Simulation summary

## AsBi5GaIn5 (Pmm2, #25)
r²SCAN+D3(BJ) results
remark: doubtful: the average over energy may be far from the value at the Fermi level itself, and can even change the other way
DOS near EF (about ±0.4 eV): 0.292 states/eV per atom

## Ni, antiferromagnetic order between adjacent (111) planes
GGA-PBE results
remark: doubtful
DOS near EF (about ±0.4 eV): 2.099 states/eV per atom

## cubic PbVO3 (Pm-3m), spins ferromagnetic
r²SCAN results
DOS near EF (about ±0.4 eV): 0.326 states/eV per atom
spin polarization near the Fermi level: 97.57 %
maximum site-projected spin moment: 0.879 μ_B

## Ru6Ir (P-3m1), +0.8% biaxial strain in the (10-10) plane
r²SCAN results
DOS near EF (about ±0.4 eV): 0.832 states/eV per atom
energy relative to the unstrained structure: 3.503 meV atom⁻¹
average in-plane normal stress (+ tensile, − compressive): 5.396 GPa

## Ge2InSbTe5 (P3m1, #156), (0001)-plane biaxial strain: -2.4%
GGA-PBEsol results
DOS near EF (about ±0.4 eV): 0.284 states/eV per atom

## L10 MnNi (P4/mmm), at 9 GPa
r²SCAN results
remark: doubtful: the run may have ended in a false, metastable or unconverged electronic or spin state
DOS near EF (about ±0.4 eV): 0.594 states/eV per atom
maximum site-projected spin moment: 3.578 μ_B

## AsAu6O8Sb (P23, #195)
r²SCAN results
DOS near EF (about ±0.4 eV): 0.459 states/eV per atom

## O2SnTi (P-6, #174)
PBE+U results
DOS near EF (about ±0.4 eV): 0.450 states/eV per atom